Simulation summary

Task: estimate the DFT-r2SCAN result for a Ga atom (neighbours O at 1.83, 1.85 and 1.87 Å; H at 1.61 Å; nearest metal Ga at 3.09 Å; 1.61 Å from the defect) at an O vacancy holding one H (charge 0; as H on metal; the missing O was bonded to 3 Ga; nearest metals Ga at 2.0 Å, Ga at 2.0 Å, Ga at 2.1 Å, Ga at 3.2 Å and Ga at 3.4 Å) in amorphous Ga-Zn mixed oxide with a molar Ga-to-Zn ratio of 5:1 (remark: a learned potential made the glass; it may ionize in a larger cell; this form is never the stable one in HSE06).
Answer: local s spin magnetization inside the PAW sphere 0.012 electrons, atomic p spin population (PAW sphere) 0.012 electrons and d-orbital spin population in the atom's PAW sphere 0.002 electrons

Task: estimate the DFT-r2SCAN result for a Zn atom (neighbours O at 1.95, 1.97 and 2.02 Å; nearest metal Zn at 2.59 Å; 1.95 Å from the defect) with the most spin in its sphere at an O vacancy holding one H (charge 0; as H on metal; the missing O was bonded to 1 Ga and 3 Zn; nearest metals Zn at 1.7 Å, Zn at 2.0 Å, Zn at 2.1 Å, Ga at 2.2 Å and Zn at 3.3 Å) in amorphous Ga-Zn mixed oxide with a molar Ga-to-Zn ratio of 1:2 (remark: a learned potential made the glass; this form is never the stable one in HSE06).
Answer: local s spin magnetization inside the PAW sphere 0.067 electrons, atomic p spin population (PAW sphere) 0.056 electrons and d-orbital spin population in the atom's PAW sphere 0.001 electrons

Q: What does HSE06 on r2SCAN geometries give for a Ga atom (neighbours O at 1.86, 1.94, 1.98 and 2.03 Å; H at 1.86 Å; nearest metal Zn at 2.88 Å; 1.86 Å from the defect) with the most spin in its sphere at an O vacancy holding two H (charge +1; as H2; the missing O was bonded to 2 Ga and 2 Zn; nearest metals Ga at 2.2 Å, Ga at 2.3 Å, Zn at 2.3 Å, Zn at 2.4 Å and Zn at 3.4 Å) in amorphous Ga-Zn mixed oxide with a molar Ga-to-Zn ratio of 2:1 (remark: a learned potential made the glass; this form is never the stable one in HSE06)?
A: The local s spin magnetization inside the PAW sphere is 0.065 electrons, the atomic p spin population (PAW sphere) is 0.059 electrons and the d-orbital spin population in the atom's PAW sphere is 0.019 electrons.